Within MACE-MPA-0 (machine-learned potential), Sr3CaPd4P4 in Pmm2 (remark: doubtful: the cell and its end members may not have kept one structure) is found to have an alloy formation enthalpy from the Pmc21 parent compounds CaPdP and SrPdP of 1.740 meV per atom.

Within vdW-DF2, SrCaPd2P2 in Pmm2 (remark: doubtful: the cell and its end members may not have kept one structure) is found to have an alloy formation enthalpy from the Pmc21 parent compounds CaPdP and SrPdP of 13.18 meV per atom.